Calculated properties

dried amorphous SiO2, with strained, exposed Si and 1.4 free OH per nm², reacted acetylacetone (enol) (split into C5H7O2 (on Si) and H (on O)), coverage 0.69 per nm²
functional: r2SCAN on r2SCAN+rVV10 geometries
remark: one small patch, and a learned potential made the glass; the surface is metastable, as it has a lower form; other products may be lower
ΔVL on adsorption with respect to the adsorbate-free substrate: -0.96 eV

H:Si(100)-2×1 with both atoms of every dimer singly terminated, reaction Si-H* + GaEt3 → Si-GaEt2* + C2H6 (ligand exchange on a hydrogen-ended surface), A_cell = 1.18 nm²
functional: RPBE//r2SCAN+rVV10
remark: not checked against measurements
transition-state energy above the adsorbed reactants: 1.14 eV
energy of the transition state with respect to the infinitely separated reactants: 1.63 eV
reverse activation barrier Ea,r with respect to the adsorbed products: 1.78 eV
overall Ea (max. rise from any state to a later state, incl. desorption): 1.63 eV

adlayer of Cp on Si-terminated tetragonal MoSi2(112), slab cell with a surface area of 1.65 nm²
functional: rev-vdW-DF2
electron work function at a surface coverage of 2.4 nm⁻²: 4.28 eV
average Bader charge per adsorbate at a coverage of 2.4 nm⁻²: -1.11 e
electron work function at a surface coverage of 3.0 nm⁻²: 4.54 eV
average Bader charge per adsorbate at a coverage of 3.0 nm⁻²: -0.60 e
electron work function at a surface coverage of 3.6 nm⁻²: 4.54 eV
average Bader charge per adsorbate at a coverage of 3.6 nm⁻²: -0.60 e

tetragonal ZrO₂ (P42/nmc) whose O sites are 1.56% vacant, uncompensated, in its most stable orientation for a coherent match to the (001) plane of the polar polymorph under +2% biaxial strain, Zr₃₂O₆₃ supercell
functional: r2SCAN+rVV10
remark: not checked against measurements; the tetragonal cell is distorted, and is tetragonal only on average
tr(ε∞)/3: 4.99

free-standing (1̄11) slab of monoclinic (P21/c) Hf₀.₅Zr₀.₅O₂ with 5 cation layers, alternating Hf and Zr planes, 4 H₂O adsorbed per 44 Å² cell on each surface
functional: one-shot HSE06 on r2SCAN+rVV10 orbitals and geometries
remark: not checked against measurements; some molecules are loosely bound and turn easily; sensitive to the arrangement of H; the k-mesh can miss a band edge
E_vac − E_VBM at the surface with the higher E_vac: 6.35 eV
ionization energy of the surface with the lower vacuum level: 6.32 eV
electron affinity referenced to the higher of the slab's two vacuum levels: 0.79 eV
electron affinity χ at the face with the lower vacuum level: 0.75 eV
theoretical Eg (counting any surface states): 5.56 eV

Si₄₆N₃₂C₂₆H₂₈ model of a-SiCN:H at 21 at% H, reaction Si-N + H2O → Si-OH + H-N of one molecule with one Si-N bond, at the bond giving the lowest saddle point located
functional: PBE0-D3(BJ) on r2SCAN+rVV10 geometries
remark: barely checked against measurements; the glass is a bond-switching model; this glass's gap and easiest reactions may be those of defects; probably about 0.2 eV too low, to judge by coupled cluster on molecules
barrier to reaction from the molecule's energetically most favourable state beside the bond: 0.44 eV

Ag [No. 225], C interstitial at the (111) intrinsic stacking fault
functional: RPBE on rescaled r2SCAN geometries (VASP)
remark: not checked against measurements
minimum segregation energy over the fault sites (E_seg < 0 when bound): -0.139 eV

gaseous Ta(SiMe3)F3, name: trifluoro(trimethylsilyl)tantalum
functional: ωB97M-V//ωB97X-D3(BJ)
remark: not checked against measurements
adiabatic ionization energy: 6.61 eV

CH₃F precursor or reactant on an unpassivated cubic TaN (100) surface, distorted, 0.65 intact molecules per nm²
functional: r2SCAN+rVV10
remark: the thin slab distorts; the surface is metastable, as it has a lower form; at best metastable, as a reacted form is lower in r2SCAN+rVV10
d_min(F_ads-Ta_surf): 2.31 Å
largest change in C-F bond length on adsorption: 0.043 Å
largest change in C-H bond length on adsorption: -0.004 Å

the gas-phase dissociative ionization e⁻ + CF3CHFCF3 → CF3CHFCF2⁺ + F + 2 e⁻, parent molecule: 1,1,1,2,3,3,3-heptafluoropropane
functional: PBE0-D3(BJ)//ωB97X-D3(BJ)
0 K thermochemical threshold energy: 13.84 eV

free-standing rhombohedral (R3) HfO₂(111) slab with 5 cation layers, indexed on a 5.1 × 5.1 × 5.1 Å cell, 1×2 cell, with 1 × (O²⁻ added on the positive face and O²⁻ taken off on the negative face) per 88 Å² cell, faces named by its polarization as cut
functional: r2SCAN+rVV10
remark: not checked against measurements
E(parent bulk) − E(monoclinic P21/c bulk): 189.1 meV per cation

initially clean β-Si₃N₄(101̄0) with 6.0 Cl/nm² adsorbed, reaction 1/2 Cl2(g) → Cl(surface), 1.32 nm² slab cell
functional: HSE06//r2SCAN+rVV10
remark: not checked against measurements; a rebuilt layer, which a real surface needn't reach
average reaction energy from zero to this coverage: -2.10 eV
avg. reaction energy, initial coverage 4.5 nm⁻², final coverage as stated: -0.86 eV

a-In–Ga–Zn–O with cation ratio In:Ga:Zn = 1:1:2, O atom (bonded to 1 In, 1 Ga and 1 Zn; 3.11 Å from the defect) at an O vacancy (charge 0; the missing O was bonded to 2 In and 2 Zn; nearest metals Zn at 1.7 Å, In at 2.2 Å, In at 2.6 Å, Zn at 3.0 Å and Ga at 3.1 Å)
functional: r2SCAN meta-GGA
remark: such values missed their lab check; a learned potential made the glass
C_Q(¹⁷O): 3.89 MHz
asymmetry ηQ of the quadrupole coupling tensor: 0.83

bare Cu(111), reaction Hf(NEtMe)4 → C12H31HfN4* + H* (by C-H scission; Hf(NEtMe)4 = tetrakis(ethylmethylamido)hafnium) at a full inhibitor layer of 3-hexyne (bound by hexyne → C6H9* + ½ H2; 2.7 per nm²), less one molecule per cell,, 1.48 nm² cell
functional: rev-vdW-DF2//r2SCAN+rVV10
remark: not checked against measurements; the inhibitors move aside, over an unknown barrier
apparent activation energy relative to the separated reactants: 0.38 eV
ΔE‡ (from the adsorbed state): 1.29 eV
ΔETS, inhibited minus uninhibited surface, each at its best site: 1.13 eV

amorphous In-Ga-Zn oxide (In:Ga:Zn = 4:1:1), O atom (bonded to 2 In and 2 Ga; 2.77 Å from the defect) at an O vacancy holding one H (charge -1; as H on metal; the missing O was bonded to 3 In and 1 Zn; nearest metals Ga at 1.7 Å, In at 1.7 Å, In at 2.5 Å, In at 2.9 Å and Zn at 3.2 Å)
functional: LAK on r2SCAN geometries
remark: such values missed their lab check; a learned potential made the glass; metals trap two of the electrons, and in HSE06 such forms are almost never as stable as charge +1
C_Q(¹⁷O): 2.64 MHz

Cl⁻ + Zn(OSiH₃)⁺ ion-pair channel of gas-phase ZnCl(OSiH₃) under electron impact
functional: PBE0-D3(BJ)//ωB97X-D3(BJ)
remark: not checked against measurements
0 K thermochemical threshold energy: 9.64 eV

aqueous cleavage of the Si-N bond of Si(OPO(OH)2)(OH)2-NHSiH3 (a cluster model of nitride in phosphoric acid) by H3PO4, plus 3 explicit H2O, etchant conc. 1 M, proceeding associatively
functional: r2SCAN-D4/SMD//B3LYP-D4
remark: this method missed its lab check; ωB97M-V's Si-N barriers are far below those from measured etch rates
activation free energy at 25 °C (largest rise from the reactants or any earlier minimum): 25.4 kJ mol⁻¹
log10 of the per-bond transition state theory rate in s⁻¹ at 25 °C in 1 M etchant: 8.3

H at an interstitial site in amorphous In-Sn oxide (In:Sn = 9:1 at. ratio), structure 5, 153 atoms per cell, EF = EC, μ = ½E(H₂)
functional: HSE06 hybrid DFT
remark: a learned potential made the glass; not checked against measurements
formation energy at the most stable site in charge state +1: -1.43 eV
defect formation energy at the lowest-energy site (q = -1, only the hydride counted for q = -1): 1.61 eV
E_form at the most stable site (OH beside 2 trapped e⁻, q = -1): 1.00 eV

grain-boundary H in bcc Mo, S3 (111)[11̄0] symmetric tilt boundary, one impurity atom per 0.69 nm²
functional: r2SCAN meta-GGA
remark: only its sign was checked against measurements
Rice-Wang change in work of separation per solute atom, solute at its most stable site on either fracture surface (negative if embrittling): -0.31 eV
solute-induced change in work of separation, with the solute at its most stable site on either fracture surface: -0.07 J m⁻²

reduced-density amorphous InGaZnO₄ (ρ = 4.75 g cm⁻³), O atom (of those within 4 Å) whose 1s level changes most at interstitial H (charge -1)
functional: r2SCAN ΔSCF
remark: not checked against measurements; a learned potential made the glass; some sites aren't minima in HSE06; some sites include a lasting rearrangement of the glass; most sites probably have a lower form
1σ width of the O 1s core-level shift (CLS) distribution for 32 sites: 0.47 eV

fluorinated α-Al₂O₃(0001) with 10.2 F/nm², reaction Al(acac)* + 2 F* → Al vacancy + AlF2(acac)(g) at a top Al atom (originally bonded to 3 F and 3 O), rebuilt surface, 1.37 nm² simulation cell
functional: RPBE//r2SCAN+rVV10
remark: not checked against measurements; the starting site has a lower form; the surface has many rebuilt forms, and lower ones may exist
desorption energy of the etching product: 2.55 eV

amorphous Al₂O₃ film with Mo(110) top and bottom electrodes and 6.2 × 10¹⁴ cm⁻² of extra oxygen, O atom (bonded to 2 Al at 1.73 to 1.84 Å and 1 Mg at 1.93 Å; bonded to the added Mg; 3.8 Å into the amorphous Al2O3 from the electrode's outer plane) at Mg on Al's site (2.5 Å into the amorphous Al2O3 from the electrode's outer plane) in a stack
functional: r2SCAN meta-GGA
remark: one small model of the interface; the stack has a lower, rebuilt form
O Bader charge (ground state): -1.70 e
change in the atom's electron count on creating its core hole, for bands within about 1 eV of the Fermi level: 0.00

polar orthorhombic (Pca21) ZrO2 with Nd on 6.25% of the cation sites and compensating vacancies on 1.56% of the O sites, stress-free, one quasi-random Zr30Nd2O63 cell, single domain, axis 1 the long one and 3 along the polarization as counted from fluorite
functional: r2SCAN+rVV10
remark: not checked against measurements
elastic stiffness constant C44: 82 GPa
elastic stiffness constant C55: 76 GPa
elastic stiffness constant C66: 108 GPa

O-vacancy defect near the interface of an amorphous Al₂O₃ film on amorphous InGa₃Zn₂O₈, 5.1 Å into the amorphous Al2O3 from interface 2, total charge 0, reaction: the O vacancy + H2 → 2 H on its cations
functional: HSE06 hybrid DFT
remark: one path at one site in one model; the reactants have a lower arrangement; not checked against measurements
activation barrier in the forward direction: 0.81 eV
reaction energy, ΔE: -1.01 eV